Q: What does revPBE give for B2 nickel monoaluminide ((001)-plane biaxial strain: -0.75%)?
A: The density of states within about 0.2 eV of the Fermi level is 0.434 states/eV per atom, the mean Fermi velocity is 7.120 10⁵ m/s, the energy relative to the unstrained cell is 0.470 meV/atom and the mean in-plane stress, positive in tension is -0.912 GPa.